{"compound": "rhombohedral SnTiCdMgO6", "space_group": "R3", "method": "MACE-MPA-0+D3(BJ) (machine-learned potential)", "elastic stiffness coefficient c44 [GPa]": 51.08, "highest zone-center phonon frequency of the computed cell [cm-1]": 645.8, "E_mix (ref. Cd2TiSnO6 and Mg2TiSnO6, both R3) [meV atom⁻¹]": 0.515}
{"compound": "trigonal Al6AsP2Sb3", "space_group": "P31m", "method": "PET-MAD-S 1.6 (machine-learned potential)", "average volume per atom [A^3/atom]": 25}
{"compound": "Ti2ZrCN2", "space_group": "I4mm", "system": "(110) surface, 6.6 Å film", "method": "r2SCAN meta-GGA", "work function Φ [eV]": 2.9}
{"compound": "CdCl2-type nickel iodide", "system": "2D sheet, 2 layers", "method": "PBE+D3(BJ)", "remark": "not the ground state", "cleavage energy [J/m²]": 0.3}
{"compound": "chi-Co3W (0001) surface", "system": "4.0 Å film", "method": "DFT (PBE)", "work function Φ [eV]": 4.7}
{"compound": "GaN (gallium nitride)", "system": "(10-10) facet, 11.2 Å film", "method": "HSE06@PBE", "ionisation energy [eV]": 6.5, "expt.": "GaN (P63mc): ionisation energy = 7.5 eV (p-type; sum of electron affinity and band gap)"}
{"compound": "SnZrSe4", "system": "2D sheet", "method": "DFT (PBEsol)", "work function Φ [eV]": 5.9}
{"compound": "monoclinic Y2CaTe2Se2", "space_group": "P2/m", "system": "substitutional As impurity at the Se site (AsSe), 1 in 8", "method": "DFT (PBE)", "remark": "doubtful: it includes the strain energy of another functional's geometry", "energy of substitution [eV]": 2.4}
{"compound": "Tl4HF3", "system": "2D sheet", "method": "HSE03", "remark": "doubtful: it includes the strain energy of another functional's geometry", "E_mix (reference: TlF and TlH sheets of the same type) [meV atom⁻¹]": 2.251}
{"compound": "trigonal SbPbAsO6", "space_group": "P312", "method": "DFT (PBE)", "conduction-band effective mass [mₑ]": 0.37}
{"compound": "chalcopyrite silver aluminum selenide (110) surface", "space_group": "I-42d", "system": "8.4 Å film", "method": "DFT-LDA", "electron affinity [eV]": 4.1}
{"compound": "C49 zirconium disilicide (001) surface", "system": "9.1 Å film", "method": "r2SCAN meta-GGA", "remark": "doubtful: it includes the strain energy of another functional's geometry", "surface energy per unit area [J/m²]": 1.6}
{"compound": "rhombohedral CdCl2 (cadmium chloride)", "space_group": "R-3m", "system": "2D sheet, 2 layers", "method": "PBEsol+D3", "ionisation energy [eV]": 7.9}
{"compound": "Pb4S2SeTe", "space_group": "C2/m", "system": "(100) surface, 21.1 Å film", "method": "PW91", "remark": "doubtful: it includes the strain energy of another functional's geometry", "surface energy per unit area [J/m²]": 0.4}
{"compound": "tetragonal GaSb (gallium antimonide)", "space_group": "P4/mmm", "system": "(110) facet, 11.6 Å film", "method": "PBEsol+D3(BJ)", "remark": "doubtful: it includes the strain energy of another functional's geometry", "surface energy per unit area [J/m²]": 0.8}
{"compound": "tetragonal Zr3HfO8", "space_group": "I-42m", "method": "DFT (PBEsol)", "lattice constant a [Å]": 5.063, "unit cell dimension c [Å]": 10.34}